Calculated properties

| crystal | space group | case | functional | remark | surface energy [J m⁻²] |
|---|---|---|---|---|---|
| Cd₂OSe | I-42d | (110) face, d_slab = 7.9 Å | HISS | doubtful: it includes the strain energy of another functional's geometry | 0.51 |